Calculated properties

ferroelectric LiNbO3 (space group R3c) / RPA@r²SCAN / E − E(P4mm) -91.64 meV/atom